{"compound": "WPb2", "space_group": "P6222", "system": "(0001) surface, 5.1 Å film", "method": "PBE", "⟨dNN⟩ [Å]": 2.759, "slab thickness between the outermost nuclei [Å]": 3.415, "min. internuclear distance [Å]": 2.759}
{"compound": "cubic SnCoAg₂(110)", "space_group": "F-43m", "system": "9.0 Å thick film", "method": "PBEsol", "⟨dNN⟩ [Å]": 2.667, "slab thickness between the outermost nuclei [Å]": 7.304, "min. internuclear distance [Å]": 2.579}
{"compound": "tetragonal SnPbO₂", "space_group": "P4/nmm", "system": "2D sheet, 4 layers thick", "method": "rev-vdW-DF2", "⟨dNN⟩ [Å]": 2.279, "thickness d from the bottommost to the topmost atom [Å]": 17.62, "avg. interlayer spacing [Å]": 5.096}
{"compound": "Ta2Nb2C3", "space_group": "R3m", "system": "(11-20) surface, 6.2 Å film", "method": "PBEsol", "⟨dNN⟩ [Å]": 2.075, "slab thickness between the outermost nuclei [Å]": 4.636, "min. internuclear distance [Å]": 1.997}
{"compound": "tetragonal CoAgSrAs₂(100)", "space_group": "P4/nmm", "system": "6.5 Å thick film", "method": "PBE", "⟨dNN⟩ [Å]": 2.583, "slab thickness between the outermost nuclei [Å]": 4.566, "min. internuclear distance [Å]": 2.299}
{"compound": "orthorhombic Pd₃Rb₂Se₄(010)", "space_group": "Fddd", "system": "11.3 Å thick film", "method": "r2SCAN", "⟨dNN⟩ [Å]": 2.668, "slab thickness between the outermost nuclei [Å]": 9.367, "min. internuclear distance [Å]": 2.394}
{"compound": "tetragonal lanthanum diiodide", "space_group": "I4/mmm", "system": "2D sheet, 1L nanosheet", "method": "PBE+D3(BJ)", "⟨dNN⟩ [Å]": 3.352, "thickness d from the bottommost to the topmost atom [Å]": 3.801, "a-axis length [Å]": 3.906}
{"compound": "tetragonal FeNi(110)", "space_group": "P4mm", "system": "7.1 Å thick film", "method": "PBE", "⟨dNN⟩ [Å]": 2.460, "slab thickness between the outermost nuclei [Å]": 5.329, "min. internuclear distance [Å]": 2.443}
{"compound": "gold(001)", "system": "6.1 Å thick film", "method": "PBEsol", "⟨dNN⟩ [Å]": 2.860, "slab thickness between the outermost nuclei [Å]": 4.006, "min. internuclear distance [Å]": 2.860}
{"compound": "orthorhombic MoTi₂Si₆(001)", "space_group": "C222", "system": "19.6 Å thick film", "method": "PBE", "⟨dNN⟩ [Å]": 2.560, "slab thickness between the outermost nuclei [Å]": 17.52, "min. internuclear distance [Å]": 2.543}
{"compound": "tetragonal AgLiCl₂(110)", "space_group": "P4/mmm", "system": "8.0 Å thick film", "method": "PBEsol", "⟨dNN⟩ [Å]": 2.590, "slab thickness between the outermost nuclei [Å]": 5.621, "min. internuclear distance [Å]": 2.452}
{"compound": "hexagonal MoNbN₂(11-20)", "space_group": "P-6m2", "system": "4.4 Å thick film", "method": "PBEsol", "⟨dNN⟩ [Å]": 2.016, "slab thickness between the outermost nuclei [Å]": 2.876, "min. internuclear distance [Å]": 1.994}
{"compound": "trigonal Al₂InN₃(11-20)", "space_group": "P3m1", "system": "8.1 Å thick film", "method": "PBE", "⟨dNN⟩ [Å]": 1.901, "slab thickness between the outermost nuclei [Å]": 7.133, "min. internuclear distance [Å]": 1.789}
{"compound": "Hf2S", "space_group": "P63/mmc", "system": "(10-10) surface, 11.6 Å film", "method": "PBEsol", "⟨dNN⟩ [Å]": 2.557, "slab thickness between the outermost nuclei [Å]": 10.40, "min. internuclear distance [Å]": 2.499}
{"compound": "2H-tantalum(IV) sulfide", "system": "2D sheet, 3 layers thick", "method": "PBE+D3(BJ)", "⟨dNN⟩ [Å]": 2.469, "thickness d from the bottommost to the topmost atom [Å]": 14.91, "avg. interlayer spacing [Å]": 5.880}
{"compound": "hexagonal Ni₂PtFe(11-20)", "space_group": "P-6m2", "system": "5.3 Å thick film", "method": "PBE", "⟨dNN⟩ [Å]": 2.466, "slab thickness between the outermost nuclei [Å]": 4.110, "min. internuclear distance [Å]": 2.407}
{"compound": "cubic GaMo₄S₈(001)", "space_group": "F-43m", "system": "14.7 Å thick film", "method": "PBE", "⟨dNN⟩ [Å]": 2.329, "slab thickness between the outermost nuclei [Å]": 12.51, "min. internuclear distance [Å]": 2.280}
{"compound": "bismuth", "system": "(11-20)-oriented slab, approximately 9 Å thick, with In on the outermost Bi sites", "method": "PBEsol", "⟨dNN⟩ [Å]": 3.065, "thickness d from the bottommost to the topmost atom [Å]": 6.387, "first-neighbor distance from a substitutional site to the film's host atoms [Å]": 3.108}
{"compound": "tetragonal SnCuO₂", "space_group": "P4mm", "system": "2D sheet, 1L nanosheet", "method": "rev-vdW-DF2", "⟨dNN⟩ [Å]": 2.018, "thickness d from the bottommost to the topmost atom [Å]": 1.563, "a-axis length [Å]": 3.811}
{"compound": "gray arsenic", "system": "2D sheet, 1L nanosheet", "method": "PBE+D3(BJ)", "⟨dNN⟩ [Å]": 2.491, "thickness d from the bottommost to the topmost atom [Å]": 1.398, "a-axis length [Å]": 3.571}
{"compound": "trigonal NbTaSi(11-20)", "space_group": "P3m1", "system": "6.7 Å thick film", "method": "PBE", "⟨dNN⟩ [Å]": 2.510, "slab thickness between the outermost nuclei [Å]": 4.474, "min. internuclear distance [Å]": 2.450}
{"compound": "tetragonal Al₂NiTa(100)", "space_group": "I-4m2", "system": "3.8 Å thick film", "method": "LDA", "⟨dNN⟩ [Å]": 2.490, "slab thickness between the outermost nuclei [Å]": 2.798, "min. internuclear distance [Å]": 2.457}
{"compound": "rock-salt lead(II) selenide(001)", "system": "9.2 Å thick film", "method": "PBEsol", "⟨dNN⟩ [Å]": 2.957, "slab thickness between the outermost nuclei [Å]": 5.976, "min. internuclear distance [Å]": 2.925}
{"compound": "K", "space_group": "Im-3m", "system": "(110) surface, 7.5 Å film", "method": "PBE", "⟨dNN⟩ [Å]": 4.539, "slab thickness between the outermost nuclei [Å]": 3.729, "min. internuclear distance [Å]": 4.539}